At the DD-RSH-CAM level, ScAsO4 (scandium arsenate) (space group Cmcm) shows a calculated E_g of 6.99 eV.

According to PBEsol+DMFT, SrCoNiP2(100) surface (space group I-4m2) (d_slab = 3.8 Å) has a calculated E_g of 0.00 eV.

According to r2SCAN, the (101) surface of La4YAu5 (space group P4/mmm) (14.4 Å film) has a calculated E_g of 0.00 eV.

At the rVV10 level, Bi3SbS2Se4 (space group Pm) shows a calculated E_g of 0.35 eV.